First-principles data

Q: What does r2SCAN+U give for Ag<sub>8</sub>Mn<sub>7</sub>PoF<sub>48</sub> in P1?
A: The formation energy per atom is -2.06 eV atom⁻¹.

Task: estimate the r2SCAN meta-GGA result for Zr<sub>5</sub>Cd<sub>4</sub>PbB<sub>8</sub> in P-6m2.
Answer: formation energy per atom -0.71 eV atom⁻¹

Q: What does HSE06+D3 give for Sb8Se9S3 in P-1?
A: The formation energy per atom is -0.28 eV atom⁻¹.

Task: estimate the r2SCAN+D4 result for LiH2PO4 in C2.
Answer: formation energy per atom -1.96 eV atom⁻¹
In experiments on LiH2PO4 (Pna21), the formation enthalpy is -1586.6 kJ/mol, or -2.0555 eV/atom (298 K).